* SnGe₂SeTe₂ (space group No. 156): PBEsol Debye temperature derived from elastic moduli 244.9 K
* InAl₂ScO₆ (space group No. 146): MACE-MPA-0+D3(BJ) (machine-learned potential) Debye temperature derived from elastic moduli 664.0 K
* In₃AlP₂O₁₀ (space group No. 1): SevenNet-l3i5+D3(BJ) (machine-learned potential) Debye temperature derived from elastic moduli 402.8 K
* MoCrRe₂O₁₂ (space group No. 139): PET-OMAD-S (machine-learned potential) Debye temperature derived from elastic moduli 657.1 K
* SiGe₃ (space group No. 115): PBEsol Debye temperature derived from elastic moduli 395.5 K
* FeMn₃ (space group No. 221): LDA Debye temperature derived from elastic moduli 649.5 K
* Hg₄SeTe₃ (space group No. 8): Stillinger-Weber (force field) Debye temperature derived from elastic moduli 143.8 K
* InAlP₂ (space group No. 115): PBEsol Debye temperature derived from elastic moduli 375.3 K
* Cd₂TeSe (space group No. 115): PET-MAD-S 1.6+D3(BJ) (machine-learned potential) Debye temperature derived from elastic moduli 162.8 K
* MoTiN₂ (space group No. 187): PBEsol Debye temperature derived from elastic moduli 858.6 K
* Hg₃ZnTe₄ (space group No. 215): Stillinger-Weber (force field) Debye temperature derived from elastic moduli 151.8 K
* TiSiC₂ (space group No. 156): PBE Debye temperature derived from elastic moduli 687.3 K
* NbTaN (space group No. 156): PBEsol Debye temperature derived from elastic moduli 462.9 K
* AlCuNi (space group No. 156): PBE Debye temperature derived from elastic moduli 403.4 K
* Zn₅S₄Se (space group No. 44): Stillinger-Weber (force field) Debye temperature derived from elastic moduli 311.2 K
* Si2Sb3AsO14 (space group P3): SevenNet-0 (machine-learned potential) Debye temperature derived from elastic moduli 320.9 K
* LiNaS₃ (space group No. 36): MACE-MPA-0 (machine-learned potential) Debye temperature derived from elastic moduli 217.9 K
* Au9Cd3SnPb2 (space group R3): MACE-MPA-0 (machine-learned potential) Debye temperature derived from elastic moduli 105.3 K
* Hf₂SrBaO₆ (space group No. 65): PBE Debye temperature derived from elastic moduli 473.2 K
* Y2Ni2SiTe (space group R3m): LDA Debye temperature derived from elastic moduli 356.1 K
* Sn₂CaBaO₆ (space group No. 225): PBEsol Debye temperature derived from elastic moduli 533.1 K
* CsRbO6Cl2 (space group R3m): PBE Debye temperature derived from elastic moduli 151.9 K
* Ga₃PAsSb (space group No. 8): PET-MAD-S 1.6 (machine-learned potential) Debye temperature derived from elastic moduli 318.6 K
* CoPt2Si6 (space group Immm): PET-OMat-S (machine-learned potential) Debye temperature derived from elastic moduli 276.8 K
* MoHfO₅ (space group No. 26): MACE-MPA-0 (machine-learned potential) Debye temperature derived from elastic moduli 220.3 K
* Lu₃YO₆ (space group No. 146): PBEsol Debye temperature derived from elastic moduli 397.8 K
* Sn₄Sr₃BaO₈ (space group No. 1): SevenNet-l3i5+D3(BJ) (machine-learned potential) Debye temperature derived from elastic moduli 256.6 K
* NbCo2Al (space group P4/mmm): PBE Debye temperature derived from elastic moduli 490.3 K
* InSc₂GaO₆ (space group No. 146): PBEsol Debye temperature derived from elastic moduli 547.9 K
* Al2InGa3N6 (space group P31m): PET-MAD-S 1.6 (machine-learned potential) Debye temperature derived from elastic moduli 642.7 K
* D03 Fe3Co (space group Fm-3m): MEAM (force field) Debye temperature derived from elastic moduli 462.4 K
* Ga₂InAlO₆ (space group No. 146): SevenNet-0+D3(BJ) (machine-learned potential) Debye temperature derived from elastic moduli 555.1 K